| Crystal | Space group | System | Method | Result |
|---|---|---|---|---|
| GeBi4Te7 | P-3m1, #164 | ε_biax = -3% in the (0001) plane | GFN1-xTB (tight binding) | lowest optical-branch frequency at the BZ center (negative for an imaginary mode) -140.3 cm^-1 |
| Sc2ZrS4 | Cmmm, #65 | - | HSE06 | cell volume per atom 19.6 Å^3/atom |
| Zr3TaC4 | Cmmm, #65 | - | BLYP | formation enthalpy -0.95 eV/atom |
| Rb2SnTeO6 | R3 | - | HSE06 | theoretical VBM–CBM gap 4.24 eV |